Computed values

Calculations on ThCr2Si2-type BaZn2P2 with DFT (r2SCAN) yield a compression modulus of 61 GPa.

Calculations on Sc3BeC4 [No. 71] with DFT (r2SCAN) yield a compression modulus of 167 GPa.

Calculations on BaMn(BO3)2 [R-3] with r²SCAN+rVV10 yield a compression modulus of 120 GPa.

With DFT (r2SCAN), we obtain for GdZnGe [No. 194] a compression modulus of 83 GPa.

Calculations on Cs2AgVS4 [Fddd] with r²SCAN+rVV10 yield a compression modulus of 20 GPa.

Calculations on Cr6Re5C7 [No. 187] with DFT (r2SCAN) yield a compression modulus of 375 GPa.

With DFT (r2SCAN), we obtain for Y2RhTl8 [No. 123] a compression modulus of 60 GPa.

With DFT (PBE), we obtain for Rh2O3(II)-type alumina a compression modulus of 230 GPa. Measurements on Al2O3 (corundum, R-3c) find a bulk modulus of 251 GPa (adiabatic).

Calculations on YPS [No. 11] with DFT (r2SCAN) yield a compression modulus of 86 GPa.

With r²SCAN+rVV10, we obtain for CsBe2(BO3)F2 (CBBF) [No. 155] a compression modulus of 61 GPa.

Calculations on NaZn2(BO3)Cl2 [R32] with r²SCAN+rVV10 yield a compression modulus of 37 GPa.

With r²SCAN+rVV10, we obtain for 1T-Sc2CCl2 [P-3m1] a compression modulus of 49 GPa.